DFT results

- β-Si3N4(0001) with 6.0 NH2/nm² and 6.0 NH/nm² after substituting Cl for 6.0 NH2/nm², one impact of a neutral 50 eV Ar atom, impinging along the normal, aimed 0.1 Å from the highest Si, with the line 1.00 Å from an Cl atom 1.7 Å over the top and 0.10 Å from an Si atom 0.1 Å under the top, surface at 0 K, depths below the host's highest atom (above it negative): r2SCAN molecular dynamics (remark: one trajectory, not a mean) r(projectile–nearest atom) at t = 0.8 fs 3.66 Å, r(projectile–nearest atom) at t = 5 fs 3.04 Å, r(projectile–nearest atom) at t = 9.2 fs 2.44 Å, r(projectile–nearest atom) at t = 13.4 fs 1.91 Å, r(projectile–nearest atom) at t = 18.8 fs 1.59 Å, r(projectile–nearest atom) at t = 25.3 fs 2.08 Å
- unterminated amorphous Al2O3, one impact of a neutral 25 eV Ar atom, impact along the surface normal, aimed at 0.1 Å from the centre of the broadest gap between the top-lying atoms, b = 0.60 Å relative to O 1.6 Å below the top and b = 1.78 Å relative to Al 1.7 Å below the top, slab at 0 K, depths from the host's highest atom, sign negative above it: r2SCAN molecular dynamics (remark: one trajectory, not a mean; a learned potential made the glass) r(projectile–nearest atom) at t = 45.1 fs 2.23 Å, r(projectile–nearest atom) at t = 86.9 fs 2.47 Å, r(projectile–nearest atom) at t = 137.7 fs 2.47 Å, r(projectile–nearest atom) at t = 173.8 fs 2.67 Å, r(projectile–nearest atom) at t = 189.9 fs 3.22 Å, r(projectile–nearest atom) at t = 221.6 fs 4.14 Å
- partially F-substituted H–Si(111), one H per top Si atom before 5.2 H→F exchanges per nm², one impact of a neutral 25 eV Ar atom, normally incident, aimed 1.28 Å from F at height 1.6 Å and 1.25 Å from Si at depth 0.1 Å, substrate temperature 0 K, depths relative to the highest substrate atom, negative above it: r2SCAN molecular dynamics (remark: one trajectory, not a mean) r(projectile–nearest atom) at t = 1.2 fs 3.24 Å, r(projectile–nearest atom) at t = 7.1 fs 2.65 Å, r(projectile–nearest atom) at t = 13 fs 2.12 Å, r(projectile–nearest atom) at t = 19 fs 1.78 Å, r(projectile–nearest atom) at t = 21.5 fs 1.76 Å, r(projectile–nearest atom) at t = 25.5 fs 1.90 Å
- (2×1)-O phase on Mo(110), with half a monolayer of O in threefold hollow sites, one impact of a neutral 25 eV Xe atom, incident along the normal, on a line that passes 0.97 Å from Mo 0.1 Å below the top and 1.70 Å from Mo at the top, slab at 0 K, depths below the host's highest atom, negative above it: r2SCAN molecular dynamics (remark: one trajectory, not a mean) r(projectile–nearest atom) at t = 1.3 fs 4.07 Å, r(projectile–nearest atom) at t = 11.6 fs 3.59 Å, r(projectile–nearest atom) at t = 22.3 fs 3.14 Å, r(projectile–nearest atom) at t = 33.1 fs 2.72 Å, r(projectile–nearest atom) at t = 44.3 fs 2.16 Å, r(projectile–nearest atom) at t = 52.2 fs 1.96 Å